Simulation summary

When Zr3VC4 (Cmmm) is calculated with GGA-PBEsol, the θ_D from elastic constants is 749.5 K. We ran r²SCAN on SbNO (I2₁2₁2₁, orthorhombic) and found that its θ_D from elastic constants is 200.8 K. When Ta₂Al₃Si (Fmmm, orthorhombic) is calculated with HSE, the θ_D from elastic constants is 318.3 K. We ran SevenNet-0 (machine-learned potential) on CsAlC₂S₃O₃ (P1, triclinic) and found that its θ_D from elastic constants is 278.9 K.